an O vacancy with added 2 F near the interface of orthorhombic Hf0.5Zr0.5O2(100) on amorphous SiO2, 1.9 Å into the amorphous SiO2 from interface 1 / r2SCAN (remark: one site in one model; not checked against measurements) / energy of the passivation reaction with F2 molecules (negative if exothermic), Fermi energy at mid-gap of o-phase Hf0.5Zr0.5O2: -7.72 eV / passivation reaction energy (negative if exothermic) from 2 HF, releasing H2 (Fermi level at mid-gap of orthorhombic Hf0.5Zr0.5O2): -2.08 eV